Relaxed structures from a DFT study of the aqueous cleavage of the Si-C bond of Si(OH)3-CH2Si(OH)3 (a cluster model of SiC or SiCO) by HF; 3 further explicit waters

They can include metastable forms and fragments. Learned potentials proposed many of the starting structures.

The reactants' complex (1 C, 1 F, 15 H, 9 O and 2 Si atoms, singlet), relaxed in B3LYP-D4 in a continuum of water:
28
pbc="F F F"
O -1.402 3.197 -0.086
Si -0.936 1.615 -0.141
O -2.298 0.749 -0.406
O -0.362 1.304 1.375
C 0.389 1.33 -1.411
Si 0.999 -0.386 -1.737
O 1.389 -1.147 -0.309
O -0.087 -1.358 -2.482
O 2.311 -0.26 -2.719
F -2.128 -1.827 -0.89
O -0.621 -2.427 0.884
O 2.261 0.583 1.614
O -1.222 -0.841 2.815
H -1.862 3.564 -0.856
H -2.26 -0.228 -0.58
H 0.606 1.142 1.494
H 1.258 1.945 -1.111
H 0.033 1.746 -2.371
H 1.82 -0.594 0.39
H -0.907 -1.594 -1.977
H 2.738 -1.072 -3.033
H -1.347 -2.221 0.123
H 0.221 -2.024 0.515
H -0.881 -1.847 1.691
H 2.953 1.22 1.372
H 2.523 0.234 2.482
H -1.014 0.013 2.359
H -2.174 -0.815 2.997

The products' complex (1 C, 1 F, 15 H, 9 O and 2 Si atoms, singlet), relaxed in B3LYP-D4 in a continuum of water:
28
pbc="F F F"
O -2.601 0.318 0.012
Si -1.14 0.958 -0.359
O -0.386 0.079 -1.551
O -0.15 0.949 0.975
C -1.329 2.681 -0.967
Si 2.923 0.936 -0.9
O 2.035 1.183 -2.244
O 3.196 -0.636 -0.603
O 2.374 1.757 0.392
F 4.361 1.576 -1.212
O -0.046 -1.587 1.954
O 0.928 -2.093 -0.53
O -2.747 -1.893 1.651
H -2.673 -0.488 0.578
H -0.027 -0.808 -1.299
H -0.048 0.083 1.448
H -1.947 2.705 -1.878
H -1.812 3.313 -0.205
H 1.112 0.837 -2.198
H 0.342 -1.861 2.798
H -0.346 3.115 -1.206
H -3.334 -1.765 2.415
H 1.465 1.521 0.712
H -1.006 -1.815 1.994
H 0.881 -3.013 -0.832
H 2.417 -1.253 -0.586
H -3.054 -2.713 1.231
H 0.614 -2.085 0.409

An intermediate (1 C, 1 F, 15 H, 9 O and 2 Si atoms, singlet), relaxed in B3LYP-D4 in a continuum of water:
28
pbc="F F F"
O 2.887 -0.248 -1.016
Si 1.444 0.278 -1.593
O 1.029 1.756 -0.929
O 1.726 0.523 -3.202
C 0.107 -0.913 -1.175
Si 0.138 -1.633 0.577
O -0.371 -3.223 0.804
O 1.833 -2.179 0.49
O 0.566 -0.617 1.869
F -1.543 -1.105 0.893
O -0.514 1.662 2.674
O -1.117 2.481 0.36
O -2.969 0.821 -0.213
H 2.731 -1.012 -0.393
H 1.605 2.519 -1.094
H 1.045 0.979 -3.72
H 0.266 -1.773 -1.851
H -0.871 -0.481 -1.436
H -1.33 -3.306 0.908
H 1.944 -3.04 0.065
H 1.5 -0.693 2.114
H -1.889 1.867 0.059
H -1.292 1.482 3.226
H -0.138 0.767 2.431
H -0.302 2.213 -0.176
H -0.906 2.198 1.342
H -3.073 0.655 -1.163
H -2.506 0.024 0.145
